Simulation summary

## tetragonal LaTiGe (P4/nmm), (100) face, thickness t = 4.1 Å
HSE12s results
remark: doubtful: it includes the strain energy of another functional's geometry
surface energy: 1.2 J/m²